DFT results

LAK on r²SCAN geometries gives an O atom (bonded to 3 In and 1 Zn; to 2 In and 1 Zn without the defect; 3.26 Å from the defect) at interstitial H (charge -1; as a hydroxyl; nearest metals Zn at 2.3 Å, Ga at 2.3 Å, Zn at 2.6 Å, Zn at 2.7 Å and In at 2.7 Å) in a-In–Ga–Zn–O with cation ratio In:Ga:Zn = 4:2:3 (remark: such values missed their lab check; a learned potential made the glass; metals trap two of the electrons, and in HSE06 such forms are almost never as stable as charge +1; the sign means little, as η is near 1) a ¹⁷O quadrupolar coupling constant C_Q of -2.97 MHz.

LAK on r²SCAN geometries predicts that an O atom (bonded to 4 Zn; 3.55 Å from the defect) at interstitial H (charge -1; as a hydroxyl; nearest metals Zn at 2.5 Å, Zn at 2.6 Å, Zn at 2.7 Å, Zn at 3.0 Å and Zn at 3.0 Å) in amorphous ternary oxide containing gallium and zinc in a mole ratio of 1 to 5 (remark: such values missed their lab check; a learned potential made the glass; it may ionize in a larger cell; metals trap two of the electrons, and in HSE06 such forms are almost never as stable as charge +1) has a ¹⁷O quadrupolar coupling constant C_Q of 2.58 MHz.

HSE06 on r²SCAN geometries gives an O atom (bonded to 2 In, 1 Ga and 1 Zn; 2.55 Å from the defect) at interstitial H (charge -1; as H on metal; nearest metals Ga at 1.6 Å, Zn at 2.0 Å, Ga at 2.6 Å, Zn at 3.1 Å and In at 3.2 Å) in low-density non-crystalline InGaZnO4 (mass density 5.53 g/cm³) (remark: such values missed their lab check; a learned potential made the glass; usually not the lowest form at this charge) a ¹⁷O quadrupolar coupling constant C_Q of -2.12 MHz.

LAK on r²SCAN geometries predicts that an O atom (bonded to 3 Ga; 3.52 Å from the defect) at interstitial H (charge +1; as a hydroxyl; nearest metals Ga at 2.5 Å, Ga at 2.6 Å, In at 2.7 Å, Ga at 2.7 Å and In at 2.9 Å) in amorphous ternary oxide containing indium and gallium in a mole ratio of 1 to 2 (remark: such values missed their lab check; a learned potential made the glass; includes a lasting rearrangement of the glass) has a ¹⁷O quadrupolar coupling constant C_Q of 5.47 MHz.

r²SCAN gives an O atom (of a hydroxyl; neighbours Ga at 1.98 Å (which has 5 O), In at 2.32 Å (5 O), In at 2.34 Å (5 O); H at 0.986 Å; 0.99 Å from the defect) at interstitial H (charge +1; as a hydroxyl; nearest metals Ga at 2.4 Å, In at 2.7 Å, In at 2.8 Å, Ga at 2.9 Å and Zn at 3.0 Å) in a-In–Ga–Zn–O with cation ratio In:Ga:Zn = 2:1:1 (remark: such values missed their lab check; a learned potential made the glass) a ¹⁷O quadrupolar coupling constant C_Q of -4.86 MHz and an EFG asymmetry parameter η of 0.58.

r²SCAN gives an O atom (bonded to 3 In and 1 Ga; 2.69 Å from the defect) at an O vacancy holding one H (charge +1; as H on metal; the missing O was bonded to 1 In and 2 Ga; nearest metals Ga at 1.8 Å, Ga at 2.2 Å, In at 2.3 Å, In at 3.2 Å and Ga at 3.2 Å) in amorphous ternary oxide containing indium and gallium in a mole ratio of 3 to 1 (remark: such values missed their lab check; a learned potential made the glass) a ¹⁷O quadrupolar coupling constant C_Q of -2.97 MHz and an EFG asymmetry parameter η of 0.46.

r²SCAN gives an O atom (bonded to 2 In and 1 Zn at 1.90 to 2.12 Å) in amorphous ternary oxide containing indium and zinc in a mole ratio of 2 to 1 (pristine, quenched model 2) (remark: such values missed their lab check; a learned potential made the glass) a ¹⁷O quadrupolar coupling constant C_Q of 2.63 MHz and an EFG asymmetry parameter η of 0.24.

r²SCAN predicts that an O atom (bonded to 2 In and 2 Zn; 3.30 Å from the defect) at interstitial H (charge -1; as H on metal; nearest metals Zn at 1.6 Å, In at 1.9 Å, Zn at 2.7 Å, Zn at 2.8 Å and Zn at 2.8 Å) in amorphous ternary oxide containing indium and zinc in a mole ratio of 1 to 2 (remark: such values missed their lab check; a learned potential made the glass; the structure isn't a minimum in HSE06; usually not the lowest form at this charge) has a ¹⁷O quadrupolar coupling constant C_Q of 2.80 MHz and an EFG asymmetry parameter η of 0.55.

r²SCAN gives an O atom (bonded to 3 Zn; 3.81 Å from the defect) at interstitial H (charge -1; as H on metal; nearest metals Zn at 1.7 Å, In at 1.9 Å, Zn at 2.6 Å, Zn at 2.8 Å and Zn at 3.2 Å) in amorphous In-Zn oxide (In:Zn = 1:3) (remark: such values missed their lab check; a learned potential made the glass; usually not the lowest form at this charge) a ¹⁷O quadrupolar coupling constant C_Q of -2.57 MHz and an EFG asymmetry parameter η of 0.85.

r²SCAN with semicore states gives an O atom (bonded to 3 In and 1 Zn at 2.07 to 2.44 Å) in a-In–Ga–Zn–O with cation ratio In:Ga:Zn = 3:2:1 (pristine, quenched model 2) (remark: such values missed their lab check; a learned potential made the glass) a ¹⁷O quadrupolar coupling constant C_Q of 2.92 MHz.

r²SCAN gives an O atom (bonded to 1 In and 3 Zn at 1.95 to 2.20 Å) in a-In–Ga–Zn–O with cation ratio In:Ga:Zn = 5:1:6 (pristine, quenched model 4) (remark: such values missed their lab check; a learned potential made the glass) a ¹⁷O quadrupolar coupling constant C_Q of 3.95 MHz and an EFG asymmetry parameter η of 0.64.

HSE06 on r²SCAN geometries gives an O atom (bonded to 3 Ga at 1.86 Å) in a-In–Ga–Zn–O with cation ratio In:Ga:Zn = 1:3:2 (pristine, quenched model 1) (remark: such values missed their lab check; a learned potential made the glass) a ¹⁷O quadrupolar coupling constant C_Q of 6.06 MHz.

LAK on r²SCAN geometries predicts that an O atom (bonded to 3 Ga; 3.56 Å from the defect) at an O vacancy holding two H (charge +2; as one H on metal and a hydroxyl; the missing O was bonded to 3 Ga; nearest metals Ga at 1.8 Å, Ga at 1.9 Å, Ga at 2.4 Å, Ga at 3.1 Å and Ga at 3.5 Å) in non-crystalline Ga2O3 (remark: such values missed their lab check; a learned potential made the glass) has a ¹⁷O quadrupolar coupling constant C_Q of 5.30 MHz.

LAK on r²SCAN geometries predicts that an O atom (bonded to 2 Ga and 1 Zn at 1.79 to 1.96 Å) in amorphous In-Ga-Zn oxide (In:Ga:Zn = 1:3:6) (defect-free, quenched sample 1) (remark: such values missed their lab check; a learned potential made the glass) has a ¹⁷O quadrupolar coupling constant C_Q of 4.59 MHz.

HSE06 on r²SCAN geometries predicts that an O atom (bonded to 2 In, 1 Ga and 1 Zn at 1.93 to 2.26 Å) in a-In–Ga–Zn–O with cation ratio In:Ga:Zn = 4:1:1 (pristine, quenched model 3) (remark: such values missed their lab check; a learned potential made the glass) has a ¹⁷O quadrupolar coupling constant C_Q of 3.23 MHz.

r²SCAN gives an O atom (bonded to 2 In and 2 Zn; 3.00 Å from the defect) at an O vacancy holding one H (charge -1; as H on metal; the missing O was bonded to 1 Ga and 2 Zn; nearest metals Zn at 2.0 Å, Zn at 2.0 Å, Ga at 2.1 Å, In at 2.6 Å and Ga at 3.3 Å) in a-In–Ga–Zn–O with cation ratio In:Ga:Zn = 5:1:3 (remark: such values missed their lab check; a learned potential made the glass; metals trap two of the electrons, and in HSE06 such forms are almost never as stable as charge +1) a ¹⁷O quadrupolar coupling constant C_Q of 2.51 MHz and an EFG asymmetry parameter η of 0.52.

LAK on r²SCAN geometries predicts that an O atom (bonded to 1 In, 1 Ga and 2 Zn; 2.57 Å from the defect) at an O vacancy holding two H (charge +2; as one H on metal and a hydroxyl; the missing O was bonded to 1 In and 3 Zn; nearest metals Zn at 2.0 Å, Zn at 2.0 Å, In at 2.1 Å, Zn at 2.4 Å and Zn at 3.6 Å) in a-In–Ga–Zn–O with cation ratio In:Ga:Zn = 1:1:2 (remark: such values missed their lab check; a learned potential made the glass) has a ¹⁷O quadrupolar coupling constant C_Q of 3.31 MHz.

r²SCAN gives an O atom (bonded to 3 In and 1 Zn; 3.84 Å from the defect) at an O vacancy (charge +2; the missing O was bonded to 4 In; nearest metals In at 2.1 Å, In at 2.4 Å, In at 2.6 Å, In at 2.6 Å and Zn at 3.4 Å) in a-In–Ga–Zn–O with cation ratio In:Ga:Zn = 10:1:1 (remark: such values missed their lab check; a learned potential made the glass) a ¹⁷O quadrupolar coupling constant C_Q of -2.77 MHz and an EFG asymmetry parameter η of 0.47.

HSE06 on r²SCAN geometries gives an O atom (bonded to 3 Ga; 3.90 Å from the defect) at an O vacancy (charge +2; the missing O was bonded to 1 In and 2 Ga; nearest metals In at 2.2 Å, Ga at 2.2 Å, Ga at 2.3 Å, In at 3.4 Å and Zn at 3.4 Å) in a-In–Ga–Zn–O with cation ratio In:Ga:Zn = 2:3:1 (remark: such values missed their lab check; a learned potential made the glass) a ¹⁷O quadrupolar coupling constant C_Q of 5.61 MHz.

LAK on r²SCAN geometries gives an O atom (bonded to 3 In and 1 Zn; 3.59 Å from the defect) at interstitial H (charge -1; as a hydroxyl; nearest metals In at 2.5 Å, Zn at 2.7 Å, In at 2.7 Å, In at 2.8 Å and Zn at 3.1 Å) in a-In–Ga–Zn–O with cation ratio In:Ga:Zn = 3:1:1 (remark: such values missed their lab check; a learned potential made the glass; it may ionize in a larger cell; metals trap two of the electrons, and in HSE06 such forms are almost never as stable as charge +1) a ¹⁷O quadrupolar coupling constant C_Q of 1.86 MHz.

HSE06 on r²SCAN geometries gives an O atom (bonded to 3 In and 1 Ga at 2.11 to 2.20 Å) in amorphous ternary oxide containing indium and gallium in a mole ratio of 1 to 1 (pristine, quenched model 2) (remark: such values missed their lab check; a learned potential made the glass) a ¹⁷O quadrupolar coupling constant C_Q of -2.68 MHz.

r²SCAN with semicore states gives an O atom (bonded to 1 In and 2 Ga at 1.85 to 2.16 Å) in amorphous In-Ga-Zn oxide (In:Ga:Zn = 2:2:1) (defect-free, quenched sample 1) (remark: such values missed their lab check; a learned potential made the glass) a ¹⁷O quadrupolar coupling constant C_Q of 5.55 MHz.

HSE06 on r²SCAN geometries gives an O atom (bonded to 3 In and 1 Zn; 3.65 Å from the defect) at an O vacancy (charge +2; the missing O was bonded to 4 In; nearest metals In at 2.1 Å, In at 2.3 Å, In at 2.6 Å, In at 2.7 Å and Zn at 3.0 Å) in amorphous ternary oxide containing indium and zinc in a mole ratio of 1 to 1 (remark: such values missed their lab check; a learned potential made the glass; includes a lasting rearrangement of the glass; the sign means little, as η is near 1) a ¹⁷O quadrupolar coupling constant C_Q of -2.42 MHz.

LAK on r²SCAN geometries predicts that an O atom (bonded to 3 In and 1 Ga; 2.63 Å from the defect) at interstitial H (charge +1; as a hydroxyl; nearest metals In at 2.4 Å, In at 2.6 Å, In at 2.7 Å, In at 2.7 Å and Ga at 2.9 Å) in amorphous In-Ga oxide (In:Ga = 2:1) (remark: such values missed their lab check; a learned potential made the glass) has a ¹⁷O quadrupolar coupling constant C_Q of 1.39 MHz.